{"compound": "diffusion of the pair of substitutional Al and a vacancy on Ta sites along the Σ7 (21-30) twin boundary in WC-type TaN", "method": "r2SCAN meta-GGA", "remark": "not checked against measurements; not relaxed in its magnetic state", "lowest-direction migration energy relative to bulk [eV]": 0.28, "migration barrier in the easiest direction minus the bulk's, plus the segregation energy [eV]": -1.16}